DFT results

Calculations on Sc5 Se6 (1 0 -1) (C2/m, No. 12) (Sc5 Se6 termination above Sc5 Se6) with r2SCAN yield a vacuum work function of 3.36 eV.